{"compound": "LiZnVO4", "space_group": "P21", "method": "G0W0 from r2SCAN", "smallest direct quasiparticle gap from G0W0 on top of r2SCAN [eV]": 5.98, "ΔEg (direct minus fundamental, G0W0 from r²SCAN) [eV]": 0.11}
{"compound": "KBr2(ClO2)", "space_group": "C2", "method": "G0W0 from r2SCAN", "smallest direct quasiparticle gap from G0W0 on top of r2SCAN [eV]": 2.87, "ΔEg (direct minus fundamental, G0W0 from r²SCAN) [eV]": 0.01}